Simulation summary

vdW-DF2 gives a neutral V$_{\mathrm{Ba}}$ center in Al2 Ba1 Sn2 (#139) (vs. pure elements, 25 atoms/cell) (remark: doubtful: it includes the strain energy of another functional's geometry) a formation enthalpy of 1.56 eV. r2SCAN predicts that a Nb$_{\mathrm{Hf}}$ center (site 2 of 4) in C3 Hf7 (#166) (sublattice concentration 1/28) has a D(E) averaged from about 0.4 eV below to about 0.4 eV above E$_F$ of 0.535 states/eV per atom.